compound	system	theory	remark	difference in electron barrier height averaged over both contacts (upward minus downward polarisation) [eV]	energy difference between the two polarisation directions (upward minus downward) [J/m²]
a shorted capacitor of polar (Pca21) Hf0.5Zr0.5O2 (001) between Mo(110) electrodes	8 cation planes thick, ordered alloy, bcc Mo strained to fit the film, abrupt single-domain model, polarization counted from cubic fluorite, with 1/2 O added and 1/2 H added for each outermost cation at its top interface	LDA on r2SCAN+rVV10 geometries	not checked against measurements	-0.05	-0.07
shorted FeCAP made of (111)-oriented Pca21 Hf₀.₅Zr₀.₅O₂ and Ru(0001) electrodes	6 cation planes thick, ordered alloy, hcp Ru strained to fit the film, abrupt single-domain model, polarization counted from cubic fluorite, with 1 O removed for each outermost cation at its top interface	RPBE on r2SCAN+rVV10 geometries	not checked against measurements	-0.17	0.18
shorted FeCAP made of (001)-oriented Pca21 Hf₀.₅Zr₀.₅O₂ and W(110) electrodes	8 cation planes thick, ordered alloy, bcc W strained to fit the film, abrupt single-domain model, polarization counted from cubic fluorite, with La in place of all the outermost cations and 1/2 O removed for each outermost cation at its top interface	RPBE on r2SCAN+rVV10 geometries	not checked against measurements	-0.52	-0.14